First-principles data

[GAM] tetragonal MgHfZn₂ (space group #123): computed band gap E_g = 0.00 eV